Calculated properties

1. GaAl5P5N (space group P3m1): PET-OMat-S (machine-learned potential) lowest zone-center optical phonon frequency (negative if imaginary) 57.86 cm^-1